DFT results

r2SCAN+U run on V2CuO6 in I4122 finished: ρ = 1.45 g/cm³, energy relative to the most stable decomposition products = 89 meV atom⁻¹